First-principles data

crystal  space group  system  theory  remark  result
α-GeTe  R3m  Pt on Ge's site  DD-RSH-CAM  this charge state isn't settled  dNN(Pt–Te) at q = 0 2.68 Å; off-centre displacement of the Pt atom at charge 0 0.17 Å; dNN(Pt–Ge) at q = -2 2.61 Å; off-centre displacement of the Pt atom at charge -2 2.08 Å
beta-N4Si3  -  Mg_{Si}–Mg_{Si} complex, charge -2, C1 symmetry, local vibrational mode: the highest of 2 found about its light atoms, mostly of atoms other than the defect's Mg  r2SCAN meta-GGA  the defect has a further local mode, which wasn't calculated; further local modes may be missing  fraction of the mode's kinetic energy on one N atom 1.92 Å from the defect Mg atom 0.70; normalised kinetic energy distribution (KED) weight of the Si atom contributing more to the mode out of 2 nearby 0.09; fraction of the mode's kinetic energy on a nearby Si atom (smaller contribution of 2 such atoms) 0.07
Ti on W's site in free-standing monolayer 2H-WSe2  -  -  r2SCAN+rVV10+SOC  such values missed their lab check  acceptor ionization energy (-/0) 0.46 eV; Ec − ε(-/0) 0.95 eV; ε(0/-1) vs. vacuum -4.62 eV; ε(2-/-) − Ev 1.28 eV; Ec − ε(2-/-) 0.13 eV; ε(-1/-2) vs. vacuum -3.81 eV
CH3C(CH)C(CH2)CH2* + O* -> CH3C(C)C(CH2)CH2* + OH* on Ru (10-15)  -  -  rev-vdW-DF2  this method missed its lab check  activation energy Ea (reference: reactants adsorbed separately) 1.02 eV
gas-phase dissociation CuCp(NH3) → Cu(NH3) + Cp  -  -  ωB97M-V//ωB97X-D3(BJ)  not checked against measurements  bond strength (BDE, 0 K) 3.27 eV
amorphous In-Ga-Zn oxide (In:Ga:Zn = 1:1:4)  -  Zn atom (bonded to 3 O and 1 H; to 4 O without the defect; 1.71 Å from the defect) at an O vacancy holding two H (charge 0; as two H on metals; the missing O was bonded to 1 Ga and 2 Zn; nearest metals Zn at 1.8 Å, Zn at 1.9 Å, Ga at 2.4 Å, Zn at 3.3 Å and Ga at 3.3 Å)  r2SCAN meta-GGA  not checked against measurements; a learned potential made the glass; with the core hole its sign may differ  initial-state Zn 1s core-level binding energy shift relative to the Zn average in the defect-free film 0.65 eV; initial-state Zn 1s core-level binding energy shift relative to the same atom in the defect-free structure 0.74 eV
gas-phase dissociation AlH3(NCMe) → AlH2(NCMe) + H  -  NCMe: acetonitrile  r2SCAN-D4//ωB97X-D3(BJ)  not checked against measurements  bond strength (BDE, 0 K) 3.15 eV
m-O2Zr  -  Fe_{Zr}, spin-5/2 center with charge -1 and roughly C1 symmetry  DD-PBE0 on HSE06 geometries  -  integrated spin density summed over all Fe sites 4.27 electrons; integrated spin density summed over all O sites 0.69 electrons; integrated spin density summed over all Zr sites 0.04 electrons